1. an O vacancy with added 2 H near the interface of amorphous Al2O3 on bixbyite In2O3(001), 0.1 Å into the amorphous Al2O3 from interface 1: TASK (remark: one site in one model; a metastable level in HSE06; the same calculation in HSE06 missed its lab check) ε(+1/0) relative to the valence band maximum of bixbyite In2O3 0.36 eV